Q: What does r2SCAN+rVV10 give for tetragonal CaY₂Sb₂ in P4/mbm, no. 127?
A: The C11 is 112 GPa, the C12 is 30.2 GPa, the C13 is 36.5 GPa, the C33 is 123 GPa, the C44 is 39.9 GPa and the C66 is 48.0 GPa.

Task: estimate the r2SCAN+U shifted to the HSE06 gap result for triclinic KFe₂O₄(O₂) in P1̄, no. 2.
Answer: computed absorption threshold measured from the band-gap energy 0.06 eV, direct optical absorption onset E_onset at 10 μm⁻¹ 2.05 eV, linear absorption coefficient (direct transitions, 589 nm) 20 per μm and photovoltaic efficiency limit of a 0.5 μm film from direct optical transitions 22.6 %

Task: estimate the DFT-r2SCAN result for monoclinic Zr₂Ti₃Ni₂ in C2/m, no. 12 (remark: metallic, and in good metals electrons carry most of the heat).
Answer: Pugh's ratio B/G 3.24, longitudinal sound velocity vL 5.43 km s⁻¹, vt 2.54 km s⁻¹, mean sound velocity vm 2.86 km s⁻¹, Debye temperature 331 K and amorphous limit of the lattice thermal conductivity 0.88 W/m-K

Q: What does DFT-r2SCAN give for Sr2PtAgZn6 in C2/m?
A: The interband contribution to ε2 at 3 eV is 5.8 and the interband contribution to ε2 at 5 eV is 4.2.

Task: estimate the DFT-r2SCAN result for orthorhombic HoPdGe in Imm2, no. 44.
Answer: first-neighbor distance r(Pd–Ge) 2.53 Å, first-neighbor distance r(Ho–Pd) 2.93 Å and first-neighbor distance r(Ho–Ge) 2.96 Å

Task: estimate the r2SCAN with spin–orbit coupling result for rhombohedral Ba₃Pb₂Cl₁₀ in R3̄m, no. 166.
Answer: valence-band spin splitting Δv 0.00 meV, coefficient α of the SOC-induced valence-band spin splitting 0.00 eV Å, SOC-induced conduction-band spin splitting 0.00 meV and linear spin-splitting coefficient of the conduction band 0.00 eV Å

Q: What does DFT-r2SCAN give for tetragonal Ru₂HfAl in P4/mmm, no. 123?
A: The formation enthalpy is -0.80 eV/atom.

Task: estimate the DFT-r2SCAN result for orthorhombic MgZrGe in Pnma, no. 62.
Answer: Mg-site Vzz -0.33 ×10²¹ V/m², asymmetry parameter of the electric field gradient at Mg 0.67, Mg NQCC (absolute value) 1.61 MHz, highest pure quadrupole resonance frequency of magnesium 0.450 MHz, Zr-site Vzz -1.76 ×10²¹ V/m² and asymmetry parameter of the electric field gradient at Zr 0.90